crystal	symmetry	case	method	result
Co5RhO8	R-3m	at 600 K	r2SCAN+U	median free path (heat carriers) 77 nm; median speed (heat carriers) 3.8 km/s; median lifetime (heat carriers) 17 ps
MgBeO2	Pna21	-	DFT (r2SCAN)	rms displacement along one axis at 298 K (Mg) 0.075 Å; rms displacement along one axis at 298 K (Be) 0.072 Å; rms displacement along one axis at 298 K (O) 0.070 Å